rhombohedral HfSeHBr (space group R3m), 2D sheet, number of layers: 1 by HISS+SOC (remark: doubtful) → ionization potential (IP) 6.80 eV
orthorhombic BaHfSe3(001) slab (space group Cmcm), 10.4 Å thin film by HISS → ionization potential (IP) 5.44 eV
orthorhombic K2TlBr3(001) slab (space group Immm), 13.9 Å thin film by mTASK → ionization potential (IP) 5.28 eV
tetragonal ordered Ga0.5Al0.5Sb(110) slab (space group I-42d), 17.4 Å thin film by DFT-HSE06 → ionization potential (IP) 5.03 eV
GaAl2N3, (010)-oriented slab, thickness ≈ 14 Å, indexed as {110} in the underlying cubic cell, In substituted for the outermost Al by AM05 → ionization potential (IP) 5.17 eV
orthorhombic LaSO(110) slab (space group Cmce), 5.4 Å thin film by HSE06@PBE → ionization potential (IP) 4.65 eV
monoclinic Cu2ZrS3(100) slab (space group C2/m), 9.1 Å thin film by DFT-PBEsol → ionization potential (IP) 4.93 eV
monoclinic ordered Cd0.6Hg0.4S0.6Se0.4(100) slab (space group C2), 18.8 Å thin film by DFT-PBEsol → ionization potential (IP) 5.85 eV
rhombohedral MgLa2MnO6(11-20) slab (space group R-3), 5.5 Å thin film by DFT-PBEsol → ionization potential (IP) 5.30 eV
silicon monosulfide, 2D sheet by DFT-r2SCAN → ionization potential (IP) 5.19 eV
Rb2AgRhCl6, (10-10)-oriented slab, slab thickness of about 12 Å, surface indexed in the ordered cell by mBEEF → ionization potential (IP) 5.35 eV
rhombohedral ordered Ga0.5Al0.5Bi(11-20) slab (space group R3m), 9.0 Å thin film by HISS → ionization potential (IP) 4.69 eV
orthorhombic ordered InSe0.5S0.5 (space group Imm2), 2D sheet, layer count 2 by PBEsol+D3(BJ) → ionization potential (IP) 5.79 eV
cubic Cs2LiFeCl6(110) slab (space group Fm-3m), 10.6 Å thin film by DFT-HSE06 (remark: not the ground state) → ionization potential (IP) 7.53 eV
monoclinic ordered W0.5Mo0.5S0.5Se1.5 (space group P2/m), 2D sheet, number of layers: 1 by r²SCAN+rVV10 (remark: doubtful) → ionization potential (IP) 5.41 eV
orthorhombic vanadium(V) oxide(100) slab (space group Pmmn), 7.1 Å thin film by DFT-r2SCAN → ionization potential (IP) 8.00 eV